First-principles data

formula	case	functional	remark	result
hydroxylated β-Ga2O3(010), with 5.8 terminal OH and 5.8 bridging OH per nm²	surface O atom (bonded to Ga, and to Mo of the adsorbate; 1.7 Å below the adsorbate-free surface's top heavy atom) beside intact adsorbed MoF6, coverage 0.73 per nm²	r2SCAN+rVV10	at best metastable, as a reacted form is lower; a bond of the surface opens	internuclear distance of the oxygen-gallium bond 1.94 angstrom; O(surface)-Mo(adsorbate) bond distance 1.81 angstrom
a-InGaZnO4 with OH coverage of 6.9 nm⁻²	surface O atom (bonded to Ga, and to Zr of the adsorbate; 0.4 Å below the adsorbate-free surface's top heavy atom) beside the adsorbed product of the step O-H* + O-Zr(NEtMe)3* → (O)2Zr(NEtMe)2* + HNEtMe (earlier: Zr(NEtMe)4 binds at O-H and loses NEtMe as HNEtMe), coverage 0.86 per nm²	r2SCAN+rVV10	one small patch, and a learned potential made the glass; the surface is metastable, as it has a lower form; the product may have lower forms	internuclear distance of the oxygen-gallium bond 1.79 angstrom; O(surface)-Zr(adsorbate) bond distance 1.95 angstrom